DFT results

ordered ZnSe0.25S0.75 [P-43m, cubic], phosphorus substituting for selenium (PSe), an ordered alloy
functional: DFT (r2SCAN)
remark: this charge state isn't settled
d_NN(P–S) at q = +1: 2.23 angstrom
distance of the P atom from the lattice site, charge +1: 0.84 angstrom